{"formula": "La2Cl3I3", "sg": "Amm2", "case": "-0.75% uniaxial strain along [100]", "xc": "optB88-vdW", "cell volume per atom [Å³ per atom]": 32.5}